First-principles data

compound; case; theory; remark; result
bare Cu(110); "MoCl5 adsorbed on a full inhibitor layer of butanethiol (bound by BuSH → C4H9S* + ½ H2; 5.6 per nm²), less one molecule per cell,, 1.08 nm² cell"; transition-state theory on optB88-vdW//r2SCAN+rVV10; "not checked against measurements; it binds more strongly between the inhibitors; the adsorbed precursor is ionized, so this holds only at about one per cell; with estimated vibrations"; "Arrhenius activation energy of molecular desorption at 400 °C 1.27 eV; log10 of the molecular desorption rate constant in s⁻¹ at 250 °C 4.6; log10 of the molecular desorption rate constant in s⁻¹ at 400 °C 7.3; log10 of the molecular desorption rate constant in s⁻¹ at 550 °C 9.0"
amorphous SiO2 with 4.1 OH per nm²; "reaction O-H* + Ru(EtCp)(NC4H4) → O-Ru(EtCp)* + pyrrole (Ru(EtCp)(NC4H4) = (ethylcyclopentadienyl)(pyrrolyl)ruthenium) at a full inhibitor layer of (dimethylamino)trimethylsilane (bound by SiMe3(NMe2) + H* → SiC3H9* + C2H7N; 2.8 per nm²), less one molecule per cell,, 1.45 nm² cell"; r2SCAN+rVV10; "not checked against measurements; from a constrained structure, not a true saddle; one patch of a glass that a learned potential made; the slab has a lower form; the top may be a constrained point on the way into the layer"; "ETS − E(separated reactants) 0.35 eV; activation energy from the adsorbed state 1.08 eV; shift of the transition-state energy by the inhibitor, inhibited less uninhibited surface, each at its best site 0.80 eV"
hydroxylated m-HfO2(-111) (2.3 terminal OH/nm², 2.3 bridging OH/nm²); "reaction [C4H9S]* + MoO2Cl2 → Cl* + [C4H9S]MoO2Cl at a full inhibitor layer of butanethiol (bound by BuSH + OH* → C4H9S* + H2O; 3.8 per nm²), 1.31 nm² periodic slab, gas held at 10 Pa"; transition-state theory on optB88-vdW//r2SCAN+rVV10; "not checked against measurements; in the adsorbed product the ligand only bridges to the surface; with estimated vibrations"; "activation energy from the local Arrhenius slope for gaseous product desorption at 400 °C 1.58 eV; log10(k_des/s⁻¹) of the gaseous product at 400 °C 6.8"
bare TiN(100); "reaction Ru(tmm)(CO)3 → Ru(tmm)(CO)2* + CO* (Ru(tmm)(CO)3 = tricarbonyl(trimethylenemethane)ruthenium) at a full inhibitor layer of diethyl sulfide (bound by Et2S → C2H5S* + C2H5*; 2.2 per nm²), 1.78 nm² cell"; optB88-vdW//r2SCAN+rVV10; "not checked against measurements; other bonds change too"; reaction energy before product desorption, relative to the separated reactants -0.14 eV
clean Ru(10-10) surface; "reaction MoO2Cl2 → MoO2Cl* + Cl* at a full inhibitor layer of (dimethylamino)trimethylsilane (bound by SiMe3(NMe2) → SiC5H14N* + ½ H2; 2.2 per nm²), 0.92 nm² periodic slab, gas held at 10 Pa"; transition-state theory on rev-vdW-DF2//r2SCAN+rVV10; "not checked against measurements; its electronic state is in doubt; r2SCAN+rVV10's magnetism here may be an artefact; with estimated vibrations"; "Arrhenius activation energy of the surface reaction starting from the adsorbed state at 400 °C 0.28 eV; log10 of the forward rate constant from the adsorbed state (s⁻¹) at 400 °C 11.2; log10 of the reverse rate constant in s⁻¹ at 400 °C 10.7; log10(forward TOF / s⁻¹) at 400 °C, without the back reaction 4.2"
bare W(110); "(cyclopentadienyl)tris(dimethylamido)hafnium adsorbed on a full inhibitor layer of benzenethiol (bound by PhSH → C6H5S* + ½ H2; 2.0 per nm²), less one molecule per cell,, 1.48 nm² cell"; transition-state theory on optB88-vdW//r2SCAN+rVV10; "not checked against measurements; with estimated vibrations"; "Arrhenius activation energy of molecular desorption at 250 °C 2.01 eV; log10 of the molecular desorption rate constant in s⁻¹ at 150 °C 0.0; log10 of the molecular desorption rate constant in s⁻¹ at 250 °C 4.6; log10 of the molecular desorption rate constant in s⁻¹ at 350 °C 7.7"